Cu2CoSnS4 (space group I-42m) by HSE06 hybrid DFT -> ΔH_f -0.57 eV/atom
Th3N4 (space group R-3m) by r²SCAN+rVV10 -> ΔH_f -1.90 eV/atom [experiment: formation enthalpy = -310 kcal/mol (298 K)]
monoclinic LiBO2 by BEEF-vdW -> ΔH_f -2.42 eV/atom [experiment: formation enthalpy = -246 kcal/mol (polycrystal, 298 K, solution calorimetry)]
triclinic RuP4 by r2SCAN meta-GGA -> ΔH_f -0.52 eV/atom